According to r²SCAN, Mn23C6 (space group Fm-3m, no. 225) has a magnetisation of 0.33 T and a spin polarisation at Fermi level of -20 %.

According to r²SCAN, SnTiHfO6 (space group P4_2nm, no. 102) has a field gradient Vzz (Hf) of 17.5 ×10²¹ V/m², a field gradient's asymmetry (Hf) of 0.28, a quadrupole coupling size (Hf) of 1429 MHz, a highest NQR line (Hf) of 304 MHz, a field gradient Vzz (Ti) of 2.12 ×10²¹ V/m² and a field gradient's asymmetry (Ti) of 0.69.

At the r²SCAN level, DyNaRb2F6 (space group Fm-3m, no. 225) shows a volume of 17.2 Å³ per atom.

According to r2SCAN+rVV10, K2RbOBr (space group P4/mmm, no. 123) has a nearest neighbours (K–O) of 2.58 Å, a nearest neighbours (Rb–O) of 2.72 Å and a nearest neighbours (Rb–Br) of 3.64 Å.